With LDA, we obtain for NaFeAlH₆ [P312] (+1.5% biaxial strain in the (0001) plane, other dimensions held) a calculated minimum direct band gap of 0.898 eV. With HSE, we obtain for Zn₂Sb₂O₇ [C2/m] (+2.4% uniaxial strain along [001], other dimensions held) (remark: doubtful) a directionally averaged hole effective mass (harmonic mean) of 2.977 m₀.